Calculated properties

Compound	Space group	Theory	Computed band gap [eV]
Ag4In4(TeO4)(SeO4)7	Cm, no. 8	r2SCANh	2.3
HfSi2O6	C2/c	an optimally tuned hybrid with spin-orbit coupling	9.2